Cu3SnO4 (C2/m) by r2SCAN+U => IIR of the most intense line 1011 km/mol per formula unit, total IR intensity per unit volume 33.59 km/mol per Å³, strength of the most intense infrared absorption line normalised to the summed strength of all lines 30 %, maximum phonon frequency ω_max at the Gamma point (no NAC) 690 cm^-1
LaLu2ScTe6 (Cmc21) by DFT-r2SCAN => IIR of the most intense line 412 km/mol per formula unit, total IR intensity per unit volume 10.05 km/mol per Å³, strength of the most intense infrared absorption line normalised to the summed strength of all lines 12 %, maximum phonon frequency ω_max at the Gamma point (no NAC) 225 cm^-1